{"compound": "cubic Cs2 Hf1 O12 W3", "space_group": "P4_332, #212", "method": "DFT (r2SCAN)", "volume [Å³/atom]": 15.7}
{"compound": "Sc4Bi2O", "space_group": "I4/mmm", "method": "DFT (r2SCAN)", "B0 [GPa]": 80}